Computed values

crystal; space group; method; remark; energy of mixing from Na3PoF and Ag3PoF in the Pm-3m structure [meV/atom]
NaAg5Po2F2; I4/mmm; DFT (PBEsol); doubtful: the cell and its end members may not have kept one structure; -18.93
NaAg2PoF; P4/mmm; HSE06 hybrid DFT; doubtful: it includes the strain energy of another functional's geometry; -33.69